Computed values

crystal & case & functional & remark & overall ESR hyperfine broadening from In, Ga and H nuclei (standard deviation σ) [mT] & square root of the second central moment of the full EPR spectrum due to In, Ga and H hyperfine interactions without the nucleus contributing most [mT] & PR_spin (fraction of cell, ≈170 atoms) \\
\hline
InGaZnO$_4$ in a low-density amorphous state at 5.53 g/cm³ & O vacancy with one H 2.3 Å away (charge 0; as H on metal; the missing O was bonded to 1 Ga and 2 Zn; the metals nearest to the vacant site are Ga at 1.6 Å, Zn at 2.0 Å, Zn at 2.7 Å, Ga at 3.0 Å and Ga at 3.7 Å) & LAK on r2SCAN geometries & not checked against measurements; a learned potential made the glass; the structure isn't a minimum in HSE06; it may ionize in a larger cell; this form is never the stable one in HSE06 & 101.7 & 6.9 & 0.036 \\